Formula	System	Method	Remark	Result
gallium(III) nitride	substitutional Cr on the Ga site, in its lowest form at each charge	HSE	not checked against measurements	transition level above the valence band top at a hydrostatic volume change of -1.5% (0/-1) 3.097 eV; transition level above the valence band top at a hydrostatic volume change of +1.5% (0/-1) 2.980 eV; transition level above the valence band top at -2% biaxial strain in the (001) plane (0/-1) 3.074 eV; transition level above the valence band top at +2% biaxial strain in the (001) plane (0/-1) 2.835 eV; transition level above the valence band top at -1% strain under uniaxial stress along [100] in the most favourable orientation (0/-1) 3.032 eV; transition level above the valence band top at +1% strain under uniaxial stress along [100] in the most favourable orientation (0/-1) 3.020 eV
corundum (aluminium oxide)	pair made of an O interstitial and an O interstitial, in its lowest form at each charge	HSE	the supercell may bias an open shell's anisotropy; not checked against measurements	transition level above the valence band top at a hydrostatic volume change of -1.5% (+1/0) 1.525 eV; transition level above the valence band top at a hydrostatic volume change of +1.5% (+1/0) 1.291 eV; transition level above the valence band top at +2% biaxial strain in the (001) plane (+1/0) 1.647 eV; transition level above the valence band top at -1% strain under uniaxial stress along [100] in the most favourable orientation (+1/0) 1.372 eV; transition level above the valence band top at +1% strain under uniaxial stress along [100] in the most favourable orientation (+1/0) 1.512 eV